AgTa(AsO₄)₂ in P3̄m1 was studied in DFT-r2SCAN (remark: has imaginary modes; without LO-TO splitting), where its highest phonon wavenumber at q = 0 (without LO–TO splitting) equals 1051 cm⁻¹.